DFT results

HF-modified (5.5 nm⁻²) reconstructed a-SiO2 surface with free OH, recoil ejection of HF from the surface, single trajectory, 1.144 eV kick to the whole HF along the outward normal, not covalently bound, F 2.78 Å below the topmost atom, 1.45 nm² surface cell at 0 K by r2SCAN molecular dynamics (remark: may be off, as the trajectory didn't conserve energy well; a learned potential made the glass) → change in HF height from 0 to 16.3 fs 0.530 Å, change in HF height from 0 to 32.8 fs 1.04 Å, change in HF height from 0 to 49.3 fs 1.52 Å, change in HF height from 0 to 68.8 fs 2.04 Å, change in HF height from 0 to 88.3 fs 2.52 Å, change in HF height from 0 to 109.3 fs 3.00 Å